Within r2SCAN+rVV10, Ca2Ta2O7 (110) [Fd-3m] grown on CdCN2 (01-12) [R-3m] is found to have an ideal work of separation of 0.78 J m-2, a shortest nearest-neighbour distance across the interface of 2.19 Å and a dipole-induced potential shift at the interface of 0.23 eV.
Within r2SCAN, the interface between ZrGe and InAlP2 (001) is found to have an interface energy of 0.36 J m-2.
Within r2SCAN+rVV10, Sn (100) in contact with Al2O3 (11−20) (corundum type) (remark: this method failed a lab check: a work of adhesion's change between two substrates) is found to have an ideal work of separation of 0.59 J m-2, a work of adhesion (limited to the metal's work of cohesion) of 0.59 J m-2 and an equilibrium contact angle of 90 deg. Measurements on Sn on Al2O3 find a work of adhesion of 0.204 J/m² (liquid metal, at metal's melting point).
Within r2SCAN+rVV10, Sn (100) in contact with B-type pentoxide-structured Ta2O5 (100) (remark: this method failed a lab check: a work of adhesion's change between two substrates) is found to have an ideal work of separation of 0.47 J m-2, a work of adhesion (limited to the metal's work of cohesion) of 0.47 J m-2 and an equilibrium contact angle of 102 deg.
Within r2SCAN+rVV10, CuPd (110) in contact with Ca-terminated orthorhombic perovskite-structured CaZrO3 (010) is found to have a film–substrate separation of 2.34 Å.
Within r2SCAN with HSE06 band edges, the interface between RhSn2 and 4H-SiC (000-1) (remark: this method failed its lab check) is found to have a Schottky barrier to the conduction band of 1.21 eV and a Schottky barrier to the valence band of 1.93 eV.
Within r2SCAN+rVV10, Er (10-11) [P6_3/mmc] grown on KHgF3 (110) [Pm-3m] (remark: this method failed a lab check: work of separation) is found to have an ideal work of separation of 5.55 J m-2.
Within r2SCAN, the interface between NbIr and AlN (10-10) is found to have an interface energy of 2.31 J m-2.